{"compound": "Pt3TeSSe4", "space_group": "P3m1", "system": "Cl substituting for Se (site 4 of 4), 1 in 16", "method": "rVV10", "substitution energy [eV]": 0.16}
{"compound": "Hf2CSn", "space_group": "R-3m", "system": "vanadium atom occupying a Hf lattice site, 1 in 14", "method": "optB88-vdW", "remark": "doubtful: it includes the strain energy of another functional's geometry", "substitution energy [eV]": 1.23}
{"compound": "Pb4Sn2S3Te3", "space_group": "P3m1", "system": "Ga atom occupying a Sn lattice site (next to 3 S and 3 Te), 1 in 6", "method": "DFT-r2SCAN", "substitution energy [eV]": 0.52}
{"compound": "Au5Ag5Sn2", "space_group": "C2/m", "system": "Cd substituting for Au (next to 7 Ag, 3 Au and 2 Sn), 1 in 15", "method": "DFT-r2SCAN", "substitution energy [eV]": -0.02}
{"compound": "PdSi3P4", "space_group": "I-42m", "system": "Ga atom occupying a Si lattice site (site 1 of 2), 1 in 12", "method": "DFT-r2SCAN", "substitution energy [eV]": -0.26}
{"compound": "Sr2InSbO6", "space_group": "C2/m", "system": "P substituting for O (3-fold site), 1 in 18", "method": "DFT-PBEsol", "substitution energy [eV]": 6.20}
{"compound": "SnSi5C3Ge3", "space_group": "Pmm2", "system": "As substituting for C (site 1 of 3), 1 in 12", "method": "vdW-DF-C09", "remark": "doubtful: it includes the strain energy of another functional's geometry", "substitution energy [eV]": -0.56}
{"compound": "Zn3Ga2Se6", "space_group": "R3", "system": "Li atom occupying a Zn lattice site, 1 in 9", "method": "r2SCAN+D3(BJ)-ATM", "substitution energy [eV]": 0.23}